First-principles data

perovskite CaTiO3 with 1 K for Ca and 1 Nb for Ti in 8 formula units, one quasi-random cell, stress-free, space group P1, pseudocubic axes a ≤ b ≤ c, single domain at 0 K and fixed strain
functional: DFT (LDA)
remark: the same calculation in r2SCAN+rVV10 missed its lab check; the perovskite cell's tilts and polarity may come from its cation order; the cell is polar, so this may be a frozen ferroelectric's response; r2SCAN+rVV10 overestimates undoped CaTiO3's permittivity
lowest principal static dielectric constant: 109
median eigenvalue of the static permittivity tensor εs: 169
maximum static dielectric eigenvalue ε_max: 492

β-Si₃N₄(0001) substrate with reactive-site densities of 6.0 NH₂/nm² and 6.0 NH/nm², reaction N-H* + Cu(hfac)2 → N-Cu(hfac)* + Hhfac (first ligand exchange), 1.50 nm² cell
functional: r2SCAN+rVV10
remark: this method missed its lab check on barriers
Ea from the adsorbed state: 1.56 eV
ETS − E(separated reactants): 0.07 eV
reverse barrier height with respect to the products in their adsorbed state: 0.13 eV

gaseous diethyl sulfide (Et2S), C atom (bonded to 3 H and C; one of 2 alike), isolated molecule
functional: all-electron r2SCAN ΔSCF on r2SCAN+rVV10 geometries
XPS chemical shift of C 1s vs. C bonded to 4 H in CH₄(g): -0.16 eV

monoclinic HfO2 (P21/c), Ba on Hf's site next to Ta on Hf's site, net spin 0 μB at charge -1 and 1 μB at charge -2
functional: DD-r2SCAN
remark: from an extrapolated curve; such barriers missed their lab check, and real ones can be far lower
classical electron-capture energy barrier from the crossing of the configuration-coordinate curves, initial charge -1: 0.01 eV